Simulation summary

At the scalar-relativistic ωB97M-V level, the Ti + Ir system (two neutral atoms in free space) (ΔE = E_pair − ΣE_atom, lowest electronic state identified) (remark: not checked against measurements; lacks spin-orbit coupling, which matters here) shows an interaction energy (1.6 Å apart) of 0.566 eV and an interaction energy (1.8 Å apart) of -2.884 eV.